Computed values

Formula  Symmetry  Case  Functional  Remark  Electron affinity χ [eV]  experiment
(11-20)-oriented trigonal Mg3SSeTe surface  P3m1  6.4 Å thick  r2SCAN  -  2.94  -
1T-tin(IV) selenide  P-3m1  two-dimensional (2D) nanosheet, 2-layer stack  optB88-vdW  -  5.64  SnSe2 (P-3m1): electron affinity = 5.18 eV (n-type)
ordered GeS0.5Se0.5  -  two-dimensional (2D) nanosheet  LDA  -  3.57  -
ZrSSe  P63mc  sheet, 4 layers  PBE+D3(BJ)  doubtful  5.70  -
GaAlN2  P3m1  (11-20) surface, 9.4 Å film  HSE06@PBE  -  2.94  -
ordered Sn0.5Si0.5SSe  -  two-dimensional (2D) nanosheet  HSE06  doubtful  5.42  -
(110)-oriented monoclinic indium monotelluride surface  C2/m  16.6 Å thick  r2SCAN  -  5.02  -
(11-20)-oriented rhombohedral ordered Mg0.5Zn0.5O surface  R3m  6.5 Å thick  PBEsol  -  3.57  -
(11-20)-oriented rhombohedral ordered Cd0.5Zn0.5O surface  R3m  5.1 Å thick  PBE  -  4.58  -
orthorhombic bismuth(III) selenide  Pnma  two-dimensional (2D) nanosheet, 2-layer stack  LDA  -  4.65  -
monoclinic arsenic selenide  C2/m  two-dimensional (2D) nanosheet, 1 monolayer  r2SCAN+rVV10  -  4.34  -
(010)-oriented orthorhombic TiSnO4 surface  Cmmm  10.0 Å thick  PBEsol  -  5.59  -
(110)-oriented tetragonal ordered PbTe0.25S0.25Se0.5 surface  P4mm  15.4 Å thick  HSE06  -  3.71  -
In2SeS  P3m1  sheet, 4 layers  PBE+D3(BJ)  doubtful  5.19  -
(100)-oriented orthorhombic PbCdSe2 surface  Pmn21  8.1 Å thick  PBEsol  -  4.02  -
(11-20)-oriented hexagonal Si2CGe surface  P63mc  3.4 Å thick  optB88-vdW  -  4.38  -